Computed values

We ran detailed balance with unit sticking on rev-vdW-DF2 on CH3CH2CH3 adsorbed on Rh(111) (remark: this method missed its lab check on binding energies) and found that its log10(k_des/s⁻¹) at 200 °C is 10.9, its log10(k_des/s⁻¹) at 300 °C is 11.6 and its log10(k_des/s⁻¹) at 400 °C is 12.1. We ran detailed balance with unit sticking on rev-vdW-DF2 on SiI3CH2CHCH2 adsorbed on Ni/Si-terminated NiSi(010) (axes b < a < c) (remark: this method missed its lab check on binding energies) and found that its log10(k_des/s⁻¹) at 200 °C is -4.4, its log10(k_des/s⁻¹) at 300 °C is -0.1 and its log10(k_des/s⁻¹) at 400 °C is 2.9. When Ru(acac)3 adsorbed on Ru(10-15) (acac: acetylacetonate) is calculated with detailed balance with unit sticking on r2SCAN+rVV10//rev-vdW-DF2 (remark: the same calculation in rev-vdW-DF2 missed its lab check on binding energies), the log10(k_des/s⁻¹) at 200 °C is -46.3, the log10(k_des/s⁻¹) at 300 °C is -34.3 and the log10(k_des/s⁻¹) at 400 °C is -25.9. We ran detailed balance with unit sticking on r2SCAN+rVV10//rev-vdW-DF2 on the CH3OH/TiSi2(021) adsorption system (C49 phase, Si outermost layer, axes ordered a < c < b) (remark: the same calculation in rev-vdW-DF2 missed its lab check on binding energies) and found that its log10(k_des/s⁻¹) at 200 °C is 10.4, its log10(k_des/s⁻¹) at 300 °C is 11.3 and its log10(k_des/s⁻¹) at 400 °C is 11.9. We ran detailed balance with unit sticking on r2SCAN+rVV10//rev-vdW-DF2 on Co(CO)4/CoSi2(110) with mixed Co/Si termination (remark: the same calculation in rev-vdW-DF2 missed its lab check on binding energies; a pose with a barely broken bond is lower; some starts fell apart, so it may be short-lived) and found that its log10(k_des/s⁻¹) at 200 °C is -1.8, its log10(k_des/s⁻¹) at 300 °C is 1.8 and its log10(k_des/s⁻¹) at 400 °C is 4.3. When HCHO on Si-terminated h-MoSi2(10-11) is calculated with detailed balance with unit sticking on optB88-vdW//rev-vdW-DF2 (remark: the same calculation in rev-vdW-DF2 missed its lab check on binding energies), the log10(k_des/s⁻¹) at 200 °C is -2.0, the log10(k_des/s⁻¹) at 300 °C is 1.3 and the log10(k_des/s⁻¹) at 400 °C is 3.6. When CH3CCH adsorbed on the Mo/N-terminated (001) surface of β-Mo2N is calculated with detailed balance with unit sticking on optB88-vdW//rev-vdW-DF2 (remark: the same calculation in rev-vdW-DF2 missed its lab check on binding energies), the log10(k_des/s⁻¹) at 200 °C is -10.6, the log10(k_des/s⁻¹) at 300 °C is -5.6 and the log10(k_des/s⁻¹) at 400 °C is -2.1. We ran detailed balance with unit sticking on rev-vdW-DF2 on Mo(CH2CHCH2)4* on Mo(110) (remark: this method missed its lab check on binding energies) and found that its log10(k_des/s⁻¹) at 200 °C is -12.2, its log10(k_des/s⁻¹) at 300 °C is -7.2 and its log10(k_des/s⁻¹) at 400 °C is -3.6.